Computed values

amorphous InGaZnO₄, O atom (of a hydroxyl; neighbours Zn at 2.00 Å (which has 4 O), Zn at 2.03 Å (4 O), Zn at 2.04 Å (4 O); H at 0.978 Å; 0.98 Å from the defect) at interstitial H (charge +1; as a hydroxyl; nearest metals Zn at 2.3 Å, Zn at 2.6 Å, Zn at 2.6 Å, Zn at 2.7 Å and Ga at 2.8 Å) by r2SCAN (remark: not checked against measurements; a learned potential made the glass; without the cell's charged background, about 0.2 eV higher per unit of positive charge; with the core hole its sign may differ) -> initial-state oxygen 1s core-electron binding energy minus its mean value in the film without defects 0.24 eV, O 1s BE shift (initial state only, same atom, defective minus pristine) 0.48 eV